A surface Co atom (bonded to 9 Co, and to C and Al of the adsorbate; 0.1 Å above the adsorbate-free surface's top heavy atom) beside intact adsorbed AlMe2Cl on pristine cobalt (0001) substrate (coverage 1.19 per nm²) was studied in RPBE ΔSCF on r²SCAN+rVV10 geometries (remark: its lab check passed, but had no case like this; partly dissociated, with a bond stretched by over 18%; at best metastable, as a reacted form is lower; about the mean of a spin-split line), where its Co 2p3/2 core-level shift with respect to the substrate line equals -0.01 eV.